- single N-for-O substitution in a low-density model of amorphous InGaZnO4 at 5.53 g/cm³, host O site with Ga/Zn/In/In neighbours originally at 1.86/1.94/2.32/2.40 Å: DD-PBE0 (remark: a learned potential made the glass; not checked against measurements, and a related check on crystals missed; one site in one model) (1+/1−) thermodynamic transition level below the conduction band edge 1.54 eV, (1+/1−) thermodynamic transition level above the valence band edge 2.17 eV